the reaction WCl5(g) + 5/3 (CH3)2NNH2(g) → W(s) + 5/3 CH3NCH2(g) + 5/6 N2(g) + 5 HCl(g) / ωB97M(2) with measured sublimation enthalpies (remark: the same calculation in ωB97M-V missed its lab check) / enthalpy of reaction at 298 K: 0.36 eV
reaction Co(tmeda)Cl2(g) + 2/7 (CH3)2NNH2(g) → Co(s) + 6/7 tmeda(g) + 1/7 CH3N(CH3)CHCHN(CH3)CH3(g) + 4/7 HCN(g) + 2 HCl(g), tmeda: tetramethylethylenediamine / ωB97M-V with measured sublimation enthalpies (remark: this method missed its lab check) / enthalpy of reaction at 298 K: 2.09 eV